IrO(CH2CHCHCH2)* → IrO* + CH2CHCHCH2* on Ir(100) by rev-vdW-DF2 (remark: this method puts whole depositions too far uphill) → ΔrE for separately adsorbed species -1.10 eV
amorphous gallium zinc oxide with an atomic Ga:Zn ratio of 2:1, O atom (neighbours Ga at 1.90 Å (which has 4 O), Ga at 1.93 Å (5 O), Zn at 2.05 Å (6 O), Zn at 2.12 Å (4 O)), defect-free, melt-quenched sample 1, broadened by 1 eV, energy scale aligned to the experimental peak of ZnO by r2SCAN with half a core hole (remark: such values missed their lab check; a learned potential made the glass) → O K-edge absorption onset at a cross section of 0.25 Mb 532.83 eV, centroid energy of the O K-edge absorption spectrum between 528 and 548 eV 539.37 eV, position of the 1st of 2 absorption peaks at the O K edge 536.8 eV, O K-edge NEXAFS peak energy (2nd peak out of 2) 539.3 eV
bare Ti(0001), S atom (in C2H5S; bonded to C, and to 4 Ti of the surface) of reacted EtSH (split into C2H5S (on Ti) and H (on Ti)), coverage 0.84 per nm² by PBEsol ΔSCF on r2SCAN+rVV10 geometries (remark: not checked against measurements; other products may be lower) → core-level S 2p3/2 binding-energy shift (relative to S bonded to H and C in gaseous EtSH, after adding the adsorbate-free surface's work function) -1.92 eV
clean Mo(110) surface, gain peak (mostly the umbrella of CH3 bonded to C; the 3rd highest in wavenumber of 3 such) in the infrared difference spectrum (after less before, reacting groups only, field normal to the surface, 20 cm-1 line width) of the step ZnEt2 → ZnEt* + Et*, lateral cell size 1.1 nm² by r2SCAN+rVV10 (remark: such values missed their lab check in r2SCAN+rVV10; the product may have lower forms) → harmonic wavenumber 1388 cm-1
amorphous phase of InGaZnO4 (3 K/ps quench), O atom (bonded to 1 In, 1 Ga and 2 Zn; 2.79 Å from the defect) at an O vacancy holding one H (charge -1; as H on metal; the missing O was bonded to 1 In, 1 Ga and 1 Zn; nearest metals Zn at 1.7 Å, In at 2.0 Å, Ga at 2.6 Å, Ga at 3.4 Å and Ga at 3.6 Å) by r2SCAN (remark: not checked against measurements; a learned potential made the glass; metals trap two of the electrons, and in HSE06 such forms are almost never as stable as charge +1; without the cell's charged background, about 0.2 eV higher per unit of positive charge; with the core hole its sign may differ) → initial-state ΔBE(O 1s) vs. the O mean in the defect-free film 0.42 eV, initial-state O 1s core-level binding energy shift relative to the same atom in the defect-free structure -0.04 eV
near-interface H interstitial in SiO2/Si(001), 0.5 Å deep on the Si side of interface 1, 2 Si bonds for q = +1, 1 Si bonds for q = -1, EF = E_VBM(Si), μ from H2 molecules by HSE06 (remark: one site in one model; its depth differs with its charge; not checked against measurements) → formation energy for a defect charge of +1 0.58 eV, formation energy for a defect charge of -1 2.21 eV
bilayer of HfSSe (Se-Hf-S from the bottom) on HfSe2 in AbC AcB stacking, stacking sequence read from the bottom up, capital letters denote anions, lattice-matched by strain by LDA (remark: not checked against measurements; rough, as the gap is nearly or fully closed) → van der Waals gap (distance between facing atomic planes) 2.966 Å, electrostatic potential difference (vacuum above minus vacuum below) 169.1 mV, ω_shear (rigid layers) 13.1 cm-1, interlayer breathing frequency ωLB in the rigid-layer model 30.2 cm-1
gas-phase conversion of Hf(N(CH3)2)4 to Hf(N(CH3)2)3(SiHCl2) by SiH2Cl2 with elimination of HN(CH3)2 by PBE0-D3(BJ)//ωB97X-D3(BJ) (remark: not checked against measurements) → enthalpy of reaction at 298 K 50.1 kJ/mol
gas-phase dissociation CoCp(thf)⁻ (in loosely held pieces) → Co(thf)⁻ (as loosely held pieces) + Cp, thf: tetrahydrofuran by ωB97M-V//ωB97X-D3(BJ) (remark: not checked against measurements; the ion is at best metastable; a dipole-bound anion wouldn't show in this basis) → ΔE of dissociation at 0 K 2.58 eV
unsupported 8-cation-layer (101) slab cleaved from ferroelectric o-ZrO2 (Pca21), bulk P ∥ c, 1×2 cell, 3 × [F⁻(ads) on the +P face, substitutional F_O on the −P face] per 74 Å² cell by LDA on r2SCAN+rVV10 geometries (remark: not checked against measurements) → electron potential energy in vacuum outside the positive polar surface minus that outside the negative one 0.11 eV
amorphous 1:1:2 indium-gallium-zinc oxide, Zn atom (bonded to 4 O; 2.43 Å from the defect) at interstitial H (charge -1; as a hydroxyl; nearest metals Ga at 2.3 Å, Zn at 2.4 Å, In at 3.0 Å, Ga at 3.1 Å and In at 3.1 Å) by LAK on r2SCAN geometries (remark: such values missed their lab check; a learned potential made the glass; it may ionize in a larger cell; metals trap two of the electrons, and in HSE06 such forms are almost never as stable as charge +1) → ⁶⁷Zn quadrupole coupling C_Q (eQV_zz/h) 11.8 MHz
Si, Te-Te pair (Te_Si–Te_Si), most favourable atomic arrangement for each defect charge by HSE06 → donor level (+/0) above Ev 1.05 eV, pressure derivative of the (+1/0) level position above the valence-band maximum -13 meV/GPa, pressure derivative of the (+1/0) level depth below the conduction-band minimum -4 meV/GPa
fully dehydroxylated α-quartz SiO2(0001) surface terminated by siloxane bridges, reaction GaMe3 → GaMe2* + Me* (dissociative adsorption), periodic cell with a 1.44 nm² cross section by transition-state theory on HSE06-D3(BJ)//r2SCAN+rVV10 (remark: r2SCAN+rVV10 missed its lab check on barriers; may be largely strain) → log10(r/s⁻¹) per free site from the gas at 1 Torr and 100 °C -36.5, log10(r/s⁻¹) per free site from the gas at 1 Torr and 200 °C -29.1, log10(r/s⁻¹) per free site from the gas at 1 Torr and 300 °C -24.3, log10(r/s⁻¹) per free site from the gas at 1 Torr and 400 °C -20.8, log10 of the rate constant (s⁻¹) for reaction from the adsorbed state at 100 °C -30.5, log10 of the rate constant (s⁻¹) for reaction from the adsorbed state at 200 °C -21.8
ZrF4(100) in the β phase, ligand transfer F* + Al(CH3)3 → CH3* + AlF(CH3)2, which hands CH3 to a top Zr atom (originally bonded to 6 F; already with 1 CH3 in place of as many F), lateral cell area of 1.54 nm² by RPBE//r2SCAN+rVV10 (remark: not checked against measurements; the product has a lower form) → energy of reaction between the separated reactants and the separated products 0.88 eV, product desorption energy 0.07 eV
C-doped monoclinic Hf0.5Zr0.5O2 (P21/c) with C on 3.12% of anion sites and charge-compensating vacancies on 3.12% of O sites, zero stress, one Hf16Zr16C2O60 special quasirandom structure (SQS) by r2SCAN (remark: not checked against measurements) → pseudocubic short-axis length 5.144 Å, intermediate pseudocubic lattice parameter 5.214 Å, longest edge of the pseudocubic cell 5.321 Å
amorphous 2:3:1 indium-gallium-zinc oxide, Ga atom (bonded to 5 O; 2.55 Å from the defect) at interstitial H (charge -1; as a hydroxyl; nearest metals Ga at 2.6 Å, Ga at 2.6 Å, Ga at 2.8 Å, Ga at 3.4 Å and Zn at 3.4 Å) by r2SCAN (remark: not checked against measurements; a learned potential made the glass; it may ionize in a larger cell; metals trap two of the electrons, and in HSE06 such forms are almost never as stable as charge +1; without the cell's charged background, about 0.2 eV higher per unit of positive charge; with the core hole its sign may differ) → initial-state ΔBE(Ga 1s) vs. the Ga mean in the defect-free film 0.31 eV, initial-state Ga 1s core-level binding energy shift relative to the same atom in the defect-free structure 0.07 eV
the transition state of the gas-phase oxygen transfer Ru(cymene) + N2O → RuO(cymene) + N2, triplet path, step 2 of 2; cymene: p-cymene by ωB97X-D3(BJ) → length of the N–O bond that is cleaved in the reaction 1.55 Å, Mayer bond order of the reaction's scissile N–O bond 0.75, r(Ru–O) for the bond made in the reaction 1.99 Å, Ru–O Mayer BO (bond made in the reaction) 0.66
the aqueous cleavage of the Si-O bond of Si(CH3)(OH)2-OSiH3 (a cluster model of a low-k organosilicate) by F⁻, no further explicit waters, etchant at 1 mol/L, associative path by r2SCAN-D4/SMD//B3LYP-D4 (remark: this method missed its lab check; with so few waters the barrier may be far off) → Gibbs energy of activation at 25 °C taken as the largest increase from the reactants or any preceding minimum 35.5 kJ/mol, log10 of the pseudo-first-order Eyring rate constant per bond in s⁻¹ at 25 °C and 1 mol/L etchant 6.6
aqueous oxidation of the Ge-Ge bond of Ge(OGeH3)2(GeH3)-GeH3 (a cluster model of germanium under its native oxide) by HO2⁻, 1 M etchant, +3 explicit H2O, multi-step oxidation by ωB97M-V/C-PCM//B3LYP-D4 (remark: this method missed its lab check; the vibrations don't confirm a saddle) → Gibbs free energy of the first transition state (Ge-O bond formation) relative to the separated reactants at 25 °C 29.3 kJ/mol
rutile-type SnO2(110) slab with 7.0 HBr per nm² adsorbed on its originally bare surface, lateral cell area of 1.29 nm² by r2SCAN+rVV10 (remark: a rebuilt layer, which a real surface needn't reach; from a provisional projection; sensitive to the slab's thickness) → average ICOHP of the H-O bonds for added H coordinated to 1 O -7.81 eV, mean hydrogen–oxygen bond order (ICOBI) for added hydrogen bound to 1 O 0.62
Al3InP4 [P-43m, No. 215], substitutional Ge on the P site, chemically ordered alloy by r2SCAN → Bader charge of the Ge atom in charge state 0 -1.69 e, Bader charge of the Ge atom in charge state -1 -1.91 e
Ge vacancy with added 4 H near the interface of pseudomorphic Si0.5Ge0.5 on Si(001), z = 3.5 Å into Si0.5Ge0.5, with z = 0 at interface 1 by r2SCAN (remark: one site in one model; this method missed its lab check) → r(Ge-H) at charge 0 1.513 Å, harmonic Ge-H stretching-mode wavenumber (q = 0) 2189 cm-1, Ge-H stretching-mode wavenumber including anharmonicity, charge state 0 2113 cm-1, harmonic Ge-D stretching-mode wavenumber in the 0 charge state 1559 cm-1, anharmonic Ge-deuterium stretching vibrational frequency in the 0 charge state 1520 cm-1
reaction Rh(EtCp)(chd)* → Rh(cyclo[CH2CHCHCHCHCH])(EtCp)* + H* on Rh(111) precovered with 7.6 O per nm², 1.57 nm² cell, chd: 1,3-cyclohexadiene by optB88-vdW//rev-vdW-DF2 (remark: the same calculation in rev-vdW-DF2 missed its lab check on clean surfaces' barriers; the layer has a lower arrangement that the search missed; counts from the reactant's rearranged layer; the top may be too high, as its layer is in a higher form than the reactant's; the search may have missed a lower arrangement of the layer; it binds differently on the clean surface) → change in apparent activation energy relative to the clean surface, both measured from the gas phase -0.42 eV
H-covered InN(0001)-(2×2) surface with N adatoms, reaction Al(CH3)3(g) + H* → Al(CH3)2* + CH4(g) (exchange with a surface group; the molecule's C atom bonds to the surface group's H atom, and the rest of the molecule stays on the surface) at a surface N adatom, 1.30 nm² slab cell by transition-state theory on HSE06-D3(BJ)//r2SCAN+rVV10 (remark: not checked against measurements) → lg(k/s⁻¹), intermediate → TS, at 400 °C 0.1, lg(k/s⁻¹), intermediate → TS, at 550 °C 2.5, lg(k/s⁻¹), intermediate → TS, at 700 °C 4.1